{"formula": "BaNa2GeO4", "sg": "I-42m, tetragonal", "xc": "r²SCAN", "shear modulus G [GPa]": 32, "E-modulus [GPa]": 83}
{"formula": "Sc2Rh3Ge5", "sg": "Cmc21", "xc": "r²SCAN", "shear modulus G [GPa]": 49, "E-modulus [GPa]": 131}
{"formula": "isokite (CaMgPO4F)", "xc": "r²SCAN", "shear modulus G [GPa]": 46, "E-modulus [GPa]": 121}
{"formula": "SnBa5I5", "sg": "C2/m, monoclinic", "xc": "r²SCAN", "shear modulus G [GPa]": 9, "E-modulus [GPa]": 23}